Calculated properties

oxygen interstitial near the interface between monoclinic HfO₂(001) and amorphous SiO₂ (5.1 Å into the monoclinic HfO2 from interface 2, bonded to 3 Hf + 1 O at charge +2, bonded to 3 Hf at charge -2) was studied in HISS (remark: one site in one model; the defect moves or rebonds away from this site; not converged with the cell's size; the same calculation in HSE06 missed its lab check), where its Et − EV (+2/0, m-HfO₂) equals 1.51 eV.